Al7AsSb6 (space group R3m) by DFT (PBEsol) -> ΔH_f -0.14 eV/atom
Al2SbAs (space group P-4m2) by DFT (PBE) -> ΔH_mix relative to AlAs (F-43m) and AlSb (F-43m) 33.34 meV per atom
4H-Cu (space group P63/mmc), (10-10) surface, 6.7 Å film by rSCAN (remark: doubtful: the k-mesh, or the interpolation on it, may be too coarse) -> DOS near E_F (about ±0.2 eV) 0.364 states/eV per atom
Li6VBr4Cl4 (space group I4/mmm) by r2SCAN meta-GGA -> ΔH_f -1.87 eV/atom
Zr2NbN3(10-10) slab (space group P-3m1), 8.3 Å thick layer by DFT (PBE) -> work function 3.16 eV
Ru2PSb (space group Pmn21), (100) surface, 4.7 Å film by DFT (PBE) -> DOS near E_F (about ±0.2 eV) 1.014 states/eV per atom
MgCd2Zn3O6 (space group P3m1) by PBE+D4 -> calculated largest gap near E_F 0.321 eV, calculated energy gap between occupied and unoccupied states 0.321 eV
Cu2TlTe2 (space group I4/mmm), neutral Tl vacancy, 25-atom cell, from the pure elements by rSCAN (remark: doubtful: it includes the strain energy of another functional's geometry) -> energy of formation 0.41 eV